gas-phase reaction Sb(NMe2)3 → SbH(NMe2)2 + MeN=CH2 by r2SCAN-D4//PBE0-D3(BJ) (remark: not checked against measurements) → 298 K reaction enthalpy 113.1 kJ mol⁻¹